{"formula": "a-InGaZnO4 (low density, 4.75 g/cc)", "case": "Ga atom (bonded to 4 O; 3.93 Å from the defect) at an O vacancy holding one H (charge -1; as H on metal; the missing O was bonded to 1 Ga and 2 Zn; nearest metals Ga at 1.8 Å, Zn at 2.3 Å, Zn at 2.7 Å, In at 3.1 Å and Ga at 3.8 Å)", "xc": "LAK on r2SCAN geometries", "remark": "such values missed their lab check; a learned potential made the glass; metals trap two of the electrons, and in HSE06 such forms are almost never as stable as charge +1", "⁷¹Ga quadrupole coupling C_Q (eQV_zz/h) [MHz]": -8.9}